When the MoF₆* + B* → MoF₅* + BF* step on the (110) surface of Mo is calculated with r²SCAN+rVV10//rev-vdW-DF2 (remark: the same calculation in rev-vdW-DF2 missed its lab check; an adsorbed state has a lower form, perhaps behind a barrier; further bonds break past the saddle), the transition-state energy relative to the separately adsorbed reactants is 1.13 eV.
We ran rev-vdW-DF2 on the reaction Ru(dmpd)2* + O* → Ru(CH3C(CH)CHC(CH2)CH3)(dmpd)* + OH* on Ru(10-15) (dmpd: 2,4-dimethylpentadienyl) (remark: this method missed its lab check; a much lower path may exist) and found that its transition-state energy relative to the separately adsorbed reactants is 1.58 eV.